Simulation summary

Crystal; Space group; System; Functional; Remark; Direct multiphonon capture cross-section at 300 K (hole capture at charge -2) [cm²]; Direct multiphonon capture cross-section at 450 K (hole capture at charge -2) [cm²]; Direct multiphonon capture coefficient at 300 K (hole capture at charge -2) [cm³/s]; Activation energy of the capture cross-section near 300 K (hole capture at charge -2) [eV]
monoclinic hafnium dioxide; P2_1/c, No. 14; complex formed by a H interstitial defect and a Hf vacancy defect, net spin 0 μB at charge -1 and 1 μB at charge -2, in a metastable form at charge -2; HSE06 + one-dimensional multiphonon theory; "one charge is never the lowest (negative U); the carrier changes its orbital on the way; one vibration describes it poorly; the host also self-traps holes; other routes probably dominate; such values missed their lab check badly, and real capture can be far faster"; 6.3e-21; 2.5e-18; 4.1e-14; 0.46